formula	space group	method	rigidity modulus [GPa]	elastic modulus [GPa]
Li₄(OH)₃Br	P2₁/m, monoclinic	r2SCAN meta-GGA	11	27
α-GaPO4	P3121	r2SCAN meta-GGA	29	71